Task: estimate the B3LYP-D4/C-PCM with 12 explicit outer waters result for aqueous [ReO3(C6H5O2)(H2O)] (octahedral, singlet, ligand bound by 1 phenolic O and 1 phenolic OH, protonated at coordinated phenolic O; ligand, in any protonation state: catecholate) (remark: a species often fell apart among outer waters).
Answer: ⟨r(Re–O_phenolic)⟩ 1.994 Å, mean bond length from Re to the ligand's phenolic OH 2.247 Å, Re–oxo bond length (avg.) 1.727 Å, mean Re–O(aqua) distance 2.251 Å, H-bond count with outer waters (solute as donor) 3 and number of H-bonds accepted from outer-shell waters 2